crystal; case; functional; remark; result
amorphous Ga-Zn oxide (Ga:Zn = 5:1); "O atom (neighbours Ga at 1.83 Å (which has 4 O), Ga at 1.94 Å (4 O), Ga at 2.09 Å (5 O); 3.92 Å from the defect) at an O vacancy (charge +1; the missing O was bonded to 4 Ga; nearest metals Ga at 1.8 Å, Ga at 2.0 Å, Ga at 2.2 Å, Ga at 2.4 Å and Ga at 3.0 Å)"; HSE06 on r2SCAN geometries; "not checked against measurements; a learned potential made the glass; this form is never the stable one in HSE06"; "¹⁷O isotropic hyperfine coupling constant -119 MHz; ¹⁷O HFC tensor principal value of least magnitude -108 MHz; intermediate-magnitude ¹⁷O A-tensor principal component -109 MHz; oxygen-17 principal hyperfine parameter A of largest magnitude -139 MHz"
interstitial-type N defect near the boundary of a SiO2 layer on Si3N4; 1.3 Å into the amorphous Si3N4 from interface 1, bonded to 1 N + 1 Si at charge +1, bonded to 1 N + 2 Si at charge -1; HSE06; "one site in one model; shallow levels aren't counted"; "stable defect charge at E_F − E_V = 0, with E_V that of a-Si3N4 1 e; q at E_F = E_CBM of amorphous Si3N4 -1 e"